GGA-PBE predicts that the (100) surface of IrCoGeSi [P21] (4.7 Å film) has a mean nearest-neighbour distance of 2.393 angstrom, a film thickness measured between the outermost atomic centers of 3.144 angstrom and a smallest interatomic separation of 2.368 angstrom.
GGA-PBEsol predicts that Li3Ga2AlS3O3 [P1] has a volume per atom of 12.9 Å³ per atom.
MACE-MPA-0+D3(BJ) (machine-learned potential) gives the neutral V_In defect in wurtzite indium nitride [P6₃mc, hexagonal] (supercell size: 36 atoms, chemical potential limit: In-rich) a formation enthalpy of 4.81 eV.
r²SCAN gives the (010) surface of Ga₂Al₂P₃As [Cm, monoclinic] (thickness t = 7.9 Å) an ionisation energy of 5.72 eV.
r²SCAN predicts that a neutral Zr vacancy in ZrTi3N4 [Pm-3m] (32-atom cell) has an electronic DOS in a window of about ±0.4 eV centered on the Fermi energy of 0.400 states/eV per atom.
LDA predicts that a free-standing 2D crystal of MnFeP₂Te₆ (remark: doubtful: it includes the strain energy of another functional's geometry) has a ΔE_mix vs. isostructural 2D FePTe₃ and 2D MnPTe₃ of -19.93 meV atom⁻¹.
GGA-PBE predicts that a (001) film of ScN (about 11 Å thick, with Y for the outermost Sc) has an ionisation energy of 2.27 eV.
LDA gives the (001) surface of beta-GaAlO₃ (thickness t = 5.5 Å) an ionisation energy of 7.31 eV.